| Formula | Symmetry | Case | Method | Remark | Result |
|---|---|---|---|---|---|
| zinc-blende ZnS | F-43m | W on Zn's site | DD-RSH-CAM | a charge may not be stable | highest stable charge state 3 e |
| InAl3As4 | P-43m, cubic | substitutional lanthanum impurity at the aluminum site, an ordered alloy | DD-RSH-CAM | a charge may not be stable | highest stable charge state 1 e; minimum stable charge state 0.00 e |
| InAlP2 | P-4m2, tetragonal | substitutional iron impurity at the indium site | r²SCAN with HSE06 band edges | this method missed its lab check | highest stable charge state 0.00 e; minimum stable charge state -1 e |
| luzonite Ga3AlAs4 | P-43m, cubic | substitutional rhodium impurity at the gallium site, an ordered alloy | DD-RSH-CAM | a charge may not be stable | highest stable charge state 2 e; minimum stable charge state -2 e |
| Al4Sb3As | P-43m, cubic | substitutional beryllium impurity at the aluminum site, an ordered alloy | r²SCAN+rVV10 with HSE06 band edges | this method missed its lab check | highest stable charge state 0.00 e; minimum stable charge state -1 e |
| alpha-SnO | P4/nmm | interstitial Mn | DFT-HSE06 | a lower state may be missing; a charge may not be stable; this method missed its lab check | highest stable charge state 2 e |
| normal spinel magnesium aluminate | - | substitutional tantalum impurity at the magnesium site | DFT-HSE06 | - | highest stable charge state 3 e |
| BiSbTe3 | P2/m | Li on Sb's site, an ordered alloy | DFT-HSE06 | a further charge may be stable; this method missed its lab check | highest stable charge state 0.00 e; minimum stable charge state -2 e |
| AlSb (aluminum antimonide) | - | substitutional niobium impurity at the aluminum site | r²SCAN+rVV10 with HSE06 band edges | a further charge may be stable | highest stable charge state 1 e |
| argutite (germanium dioxide) | - | gold in an interstitial position | DFT-HSE06 | a lower state may be missing; a charge may not be stable; this method missed its lab check | highest stable charge state 5 e |
| zincblende aluminum phosphide | - | substitutional manganese impurity at the aluminum site | DD-RSH-CAM | this method missed its lab check | highest stable charge state 1 e; minimum stable charge state -1 e |
| GaAl3P4 | P-43m, cubic | substitutional vanadium impurity at the aluminum site, an ordered alloy | r²SCAN with HSE06 band edges | this method missed its lab check | highest stable charge state 1 e; minimum stable charge state -1 e |
| 3R-MoS2 | R3m | Br on S's site, on the 3a site with 3 Mo neighbours at a mean 2.40 Å | DFT-HSE06 | this method missed its lab check | highest stable charge state 1 e |
| Al8SbAs7 | F-43m | Zr on Al's site, an ordered alloy, on the 16e site with 4 As neighbours at a mean 2.48 Å | r²SCAN with HSE06 band edges | a further charge may be stable; this method missed its lab check | highest stable charge state 1 e; minimum stable charge state 0.00 e |
| Si2CN4 | Aea2 | interstitial Mo | DD-RSH-CAM | a lower state may be missing; a further charge may be stable; this method missed its lab check | highest stable charge state 3 e |
| Zn4SeS3 | P-43m, cubic | substitutional manganese impurity at the zinc site, an ordered alloy | r²SCAN with HSE06 band edges | a further charge may be stable; this method missed its lab check | highest stable charge state 1 e; minimum stable charge state 0.00 e |